crystal, system, theory, remark, longitudinal surface stress along the 5.04 Å edge of the surface cell (negative if compressive) [N/m], surface stress component perpendicular to the 5.04 Å axis (positive in tension) [N/m], abs. shear surface stress (along the 5.04 Å cell axis) [N/m]
free-standing (101) slab of polar orthorhombic (Pca21) Hf0.5Zr0.5O2 with 8 cation layers, "4 H2O adsorbed per side and 1 H⁺ moved to the negative side from the positive side for every 37 Å², alternately stacked Hf and Zr planes, polar direction parallel to c", r²SCAN+rVV10, not checked against measurements, 0.57, 0.24, 0.27
a free-standing (112) film of 8 cation layers cut from tetragonal (P42/nmc) HfO2, "indexed on a 3.6 × 3.6 × 5.2 Å cell, bare", r²SCAN+rVV10, not checked against measurements; it may have no barrier to the lower form; only metastable, -3.47, 4.21, 0.20